extra Co atom in porous OSG (SiCOH) with CH3:Si = 2:3, net charge 0, mean of per-cell minimum-energy sites by r2SCAN (remark: the glass is a bond-switching model) -> q_Bader(Co) 0.85 e, M_tot 2.3 μ_B
AlTiN₂ (space group I4₁/amd, No. 141), vacancy-assisted Co migration, ordered compound, not a random alloy, X_N–V_N pair (X = migrating atom) by r2SCAN -> QTAIM charge of Co in the ground-state configuration -2.30 e, m_Co, lowest-energy state 0.0 μ_B, ΔV_rel (ground state) 9.4 Å3, shortest Co–Ti interatomic distance in the most stable configuration 2.07 angstrom, shortest Co–Al interatomic distance in the most stable configuration 2.13 angstrom
Si (space group Fd-3m, No. 227), Co interstitial at the (111) CTB, in the q = +1 charge state by r2SCAN -> cobalt Bader net charge at the most energetically favourable site within the fault 0.26 e, nearest-neighbor distance of Co at the most stable fault site 2.409 angstrom, QTAIM charge of Co at a site remote from the fault 0.26 e, nearest-neighbor distance of Co far from the fault 2.414 angstrom
uncovered (111) face of CoSi₂ with a terminal silicon–cobalt–silicon trilayer, surface Co atom (bonded to H and 7 Si; 0.5 Å below the adsorbate-free surface's top heavy atom) beside reacted HI (split into I (on Co and Si) and H (on Co)), adsorbate coverage of 0.91 per nm² by r2SCAN on r2SCAN+rVV10 geometries (remark: other products may be lower) -> net Bader charge of the cobalt atom in the ground state -0.90 e, Bader charge on Co in the core-hole state, including the charge of the hole -0.66 e
bare (0001)-oriented cobalt surface, surface Co atom (bonded to 9 Co, and to Al of the adsorbate; level with the adsorbate-free surface's top heavy atom; one of 3 alike) beside reacted AlMe2Cl (split into CH3Al (on Co), CH3 (on Co) and Cl (on Co)), adsorbate coverage of 1.19 per nm² by r2SCAN on r2SCAN+rVV10 geometries (remark: other products may be lower) -> net Bader charge of the cobalt atom in the ground state -0.40 e, Bader charge on Co in the core-hole state, including the charge of the hole -0.39 e, ground-state spin moment on the cobalt atom 1.70 μ_B, local spin magnetic moment on Co in the core-hole state 0.39 μ_B
NiSi (space group Pnma, No. 62), vacancy-assisted Co migration, replacing nickel, paired with a nickel vacancy, b the shortest and c the longest axis by r2SCAN -> QTAIM charge of Co in the ground-state configuration -0.83 e, m_Co, lowest-energy state 0.0 μ_B, ΔV_rel (ground state) -5.4 Å3, shortest Co–Si interatomic distance in the most stable configuration 2.24 angstrom, shortest Co–Ni interatomic distance in the most stable configuration 2.63 angstrom
cobalt interstitial in amorphous HfO₂, net charge -1, mean of per-cell minimum-energy sites by r2SCAN (remark: a learned potential made the glass) -> q_Bader(Co) -0.05 e, M_tot 0 μ_B
one Co adatom on free-standing monolayer h-BN with a tetravacancy (one N and its three neighbours removed) with O substituted at all 6 rim sites, as adsorbed by r2SCAN+rVV10 -> q_Bader(Co) 0.08 e, Hirshfeld spin moment of Co 2.85 μ_B, M_tot 3 μ_B, shortest Co–O interatomic distance 2.23 angstrom